Simulation summary

## Cr₂Rh (Fd-3m, No. 227), chromium-site manganese (Mn_Cr), sublattice concentration 1/16
PBEsol results
density of states within about 0.4 eV of the Fermi level: 0.917 states/eV per atom

## BaPbTaNbO6 (I4/mmm)
LAK results
density of states within about 0.4 eV of the Fermi level: 0.323 states/eV per atom

## GeZr₃ (P1, No. 1), neutral zirconium self-interstitial (Zrᵢ), periodic cell with 32 atoms
PBEsol results
density of states within about 0.4 eV of the Fermi level: 0.923 states/eV per atom

## Co₃Ru₃TiW (P4mm, No. 99), titanium-site molybdenum (Mo_Ti), sublattice concentration 1/4
BEEF-vdW results
density of states within about 0.4 eV of the Fermi level: 1.134 states/eV per atom

## K₃O₉ScTa₂ (P-3m1, No. 164)
PBEsol results
density of states within about 0.4 eV of the Fermi level: 0.562 states/eV per atom
shear modulus (Hill average): 85.24 GPa
Young's modulus (Hill average): 214.8 GPa
elastic constant C11: 255.9 GPa
elastic constant C12: 84.24 GPa
elastic constant C13: 106.2 GPa

## CFe₂V (Pna2₁, No. 33)
PBEsol results
density of states within about 0.4 eV of the Fermi level: 0.973 states/eV per atom
spin polarisation near the Fermi level: -14.67 %
largest spin moment on one atom: 0.695 μB
energy of mixing from V3C and Fe3C in the Pnma structure: -98.41 meV/atom

## Ag12Zn3Ga (P4/mmm), neutral Zn vacancy (site 2 of 2), 32-atom cell
PBEsol results
density of states within about 0.4 eV of the Fermi level: 0.271 states/eV per atom

## MnN₃Ra (Cmcm, No. 63), neutral manganese self-interstitial (Mnᵢ), periodic cell with 30 atoms
r2SCAN results
remark: doubtful
density of states within about 0.4 eV of the Fermi level: 0.384 states/eV per atom
spin polarisation near the Fermi level: 5.02 %
net spin moment of the cell: 8.843 μB
largest spin moment on one atom: 2.297 μB

## moncheite (platinum ditelluride), platinum-site lead (Pb_Pt), sublattice concentration 1/9
AM05 results
density of states within about 0.4 eV of the Fermi level: 0.423 states/eV per atom

## CrB-type manganese monoboride, manganese-site cobalt (Co_Mn), sublattice concentration 1/12
r2SCAN results
density of states within about 0.4 eV of the Fermi level: 0.371 states/eV per atom
spin polarisation near the Fermi level: -0.05 %
net spin moment of the cell: 25.09 μB
largest spin moment on one atom: 2.432 μB

## As₄HfPd₄Zr₂ (P1, No. 1), neutral zirconium-site vacancy (V_Zr) (5-fold site), periodic cell with 33 atoms
PBEsol results
density of states within about 0.4 eV of the Fermi level: 0.419 states/eV per atom

## AuHf₄Ir (P4/mmm, No. 123), gold-site indium (In_Au), 25% In doping
r2SCAN results
density of states within about 0.4 eV of the Fermi level: 0.540 states/eV per atom

## Mg6GaSn (P4/mmm), neutral Ga-on-Mg antisite (next to 4 Ga and 8 Mg), 32-atom cell
r2SCAN results
density of states within about 0.4 eV of the Fermi level: 0.348 states/eV per atom

## AlNb₈ (Fmmm, No. 69), niobium-site zirconium (Zr_Nb) (next to 2 Al and 12 Nb), 12.5% Zr doping
PBEsol results
density of states within about 0.4 eV of the Fermi level: 1.096 states/eV per atom

## GeMn₂Pt (P4/mmm, No. 123), germanium-site indium (In_Ge), sublattice concentration 1/8
optPBE-vdW results
density of states within about 0.4 eV of the Fermi level: 0.845 states/eV per atom
spin polarisation near the Fermi level: -38.19 %
net spin moment of the cell: 50.46 μB
largest spin moment on one atom: 3.127 μB

## Au₂KTe₂Tl (P-3m1, No. 164), neutral thallium-site vacancy (V_Tl), periodic cell with 24 atoms
optB88-vdW results
density of states within about 0.4 eV of the Fermi level: 0.141 states/eV per atom

## C₃Mo₅N₄Ta₂ (P-6m2, No. 187)
TASK results
density of states within about 0.4 eV of the Fermi level: 0.385 states/eV per atom

## EuRbS₂ (R-3m, No. 166), sulfur-site arsenic (As_S), sublattice concentration 1/14
HSE06 results
remark: doubtful: the run may have ended in a false, metastable or unconverged electronic or spin state
density of states within about 0.4 eV of the Fermi level: 0.172 states/eV per atom
spin polarisation near the Fermi level: 99.60 %

## Al₃Au₂Y₃ (P-62m, No. 189), gold-site platinum (Pt_Au), 25% Pt doping
LDA results
density of states within about 0.4 eV of the Fermi level: 0.682 states/eV per atom

## As₂MgPd₄ (P1, No. 1)
MS-PBEl results
density of states within about 0.4 eV of the Fermi level: 0.390 states/eV per atom

## Ca₄GaP (P4/mmm, No. 123), gallium-site aluminum (Al_Ga), 12.5% Al doping
r2SCAN results
density of states within about 0.4 eV of the Fermi level: 0.409 states/eV per atom

## La₆RhTe₂ (P31m, No. 157)
BEEF-vdW results
density of states within about 0.4 eV of the Fermi level: 1.182 states/eV per atom

## Mg12Ag2AlGa (Cmmm)
PBEsol results
density of states within about 0.4 eV of the Fermi level: 0.381 states/eV per atom
energy of mixing from Mg6AgAl and Mg6AgGa in the I4/mmm structure: 2.043 meV/atom

## HfNi₆Sb (P4/mmm, No. 123), neutral nickel-site vacancy (V_Ni) (next to 8 Ni and 4 Sb), periodic cell with 32 atoms
AM05 results
density of states within about 0.4 eV of the Fermi level: 0.564 states/eV per atom